First-principles data

V7Fe6B8 (P6/m)
functional: r2SCAN
maximum sphere-projected spin moment: 1.64 Bohr magnetons

calcium carbonate (P321)
functional: r2SCAN shifted to the HSE06 gap
n_o(589 nm): 1.68
index of refraction along c at a wavelength of 589 nm: 1.51
experiment: CaCO3 (calcite, R-3c): refractive index 1.658 (at 580 nm, in the basal plane), refractive index 1.486 (single crystal, at 630 nm, along c)

Pd8Pt2Zn (C2/m)
functional: r2SCAN
plasma frequency ω_p: 4.17 eV
rms Fermi velocity ⟨v_F²⟩^(1/2): 2.77 ×10⁵ m/s
ρ_0λ product: 9.84 ×10⁻¹⁶ Ω m²
lowest plasma frequency ω_p: 3.86 eV
largest intraband plasma frequency: 4.44 eV
resistivity × MFP along the best axis: 8.60 ×10⁻¹⁶ Ω m²

Ca2ScMoO6 (P21/c)
functional: r2SCAN+U
DOS effective mass m_d* of the conduction band: 0.96 m0
CB effective density of states at 300 K: 2.4e+19 cm^-3
energy difference from the first conduction band to the next with the same spin: 0.00 eV
energy distance to the bottom of the conduction band of opposite spin: 0.53 eV
m_h: 2.7 m0
valence-band density-of-states effective mass: 2.0 m0

Ag3InF8 (P1)
functional: HSE06
calculated minimum direct band gap: 0.90 eV

Y2OTe2 (C2/m)
functional: r2SCAN+rVV10
⟨V_Bader⟩(Y): 15.0 Å3
⟨V_Bader⟩(O): 13.9 Å3
⟨V_Bader⟩(Te): 39.1 Å3

Cs3SrCu2Br9 (P-3m1)
functional: r2SCAN+rVV10 shifted to the HSE06 gap
calculated optical absorption onset relative to E_g: 0.00 eV
optical absorption edge at 10 μm⁻¹ (direct transitions only): 0.84 eV
direct absorption coefficient at 589 nm: 8.4 per μm
theoretical maximum power conversion efficiency of a 0.5 μm thick solar cell from direct absorption: 20.1 %

Au2HfIn (P4/mmm)
functional: r2SCAN
N(E_F): 0.42 per eV per atom